| compound | theory | remark | log10 of the forward rate constant in s⁻¹ (200 °C) | log10 of the forward rate constant in s⁻¹ (300 °C) | log10 of the forward rate constant in s⁻¹ (400 °C) | log10 of the backward rate constant in s⁻¹ (300 °C, per site at unit coverages) |
|---|---|---|---|---|---|---|
| decomposition of surface-bound CH3N(CH2)CH3 to surface-bound CH3N(CH2)CH2 and hydrogen adatom on Ni(111) | harmonic transition-state theory on r²SCAN+rVV10//rev-vdW-DF2 | the same calculation in rev-vdW-DF2 missed its lab check on barriers | 5.6 | 6.8 | 7.7 | 6.3 |